Simulation summary

Formula & Symmetry & System & Method & Remark & Result \\
\hline
Cs2Rb2I3Br & Cm & - & r2SCAN & - & electron effective mass m* 0.37 m₀ \\
BaMgSe2O6 & R-3 & - & PBEsol & - & volume per atom 15 Å3/atom \\
Sc2HfVO & P4/mmm, No. 123 & - & HSE06 & not the ground state & theoretical bandgap 0.0 eV \\
CsNa2LaCl6 & R3, No. 146 & - & PBEsol & - & bulk modulus B 15 GPa \\
Ta2NbMo2Rh & I4/mmm & - & r²SCAN+SOC & - & ΔEf -0.3 eV per atom \\
InSn2 & I4/mmm, No. 139 & - & HSE06 & doubtful: it includes the strain energy of another functional's geometry & ΔEf 0.1 eV per atom \\
K2AlO2F & P-3m1 & on the lattice of K2RhO2F & r2SCAN & without LO-TO splitting & top zone-centre optical mode 600 cm⁻¹ \\
NiAlSb & F-43m, No. 216 & - & LDA (VWN) & - & D(E) averaged from about 0.2 eV below to about 0.2 eV above EF 0.289 states/eV per atom; mean Fermi speed 7.062 10⁵ m/s \\
Ca2VNi2 & C2/m & - & PET-OMat-S (machine-learned potential) & - & volume per atom 20 Å3/atom \\
SnTiO3 & P21/m & +2.4% biaxial strain in the (010) plane & rVV10 & - & lowest optical phonon frequency at Γ (imaginary shown as negative) 54.40 cm⁻¹ \\
HfRhPtIn & I-4m2, No. 119 & - & HSE06 & - & theoretical bandgap 0.0 eV \\
LaInS2 & R-3m, No. 166 & - & HSE06 & - & lowest optical phonon frequency at Γ (imaginary shown as negative) 39.39 cm⁻¹ \\
Ti6AlGaC2 & Fm-3m & - & PET-OMAD-S (machine-learned potential) & - & G_VRH 86.42 GPa; polycrystalline Young's modulus (Hill) 217.0 GPa; max. Γ phonon freq. (computed cell) 716.3 cm⁻¹; mixing enthalpy with respect to Pm-3m Ti3AlC and Pm-3m Ti3GaC 0.890 meV atom⁻¹; νH 0.256; polycrystalline longitudinal sound velocity 7.394 km s⁻¹ \\
HfZrTi2As2 & I4mm & at 5 GPa & HSE06 & - & volume per atom 17 Å3/atom \\
Li2CdSn & F-43m, No. 216 & - & HISS & without LO-TO splitting & top zone-centre optical mode 287 cm⁻¹ \\
TiMnCoSn & F-43m, No. 216 & +3% biaxial strain in the (001) plane, other dimensions held & HISS & - & theoretical bandgap 1.1 eV \\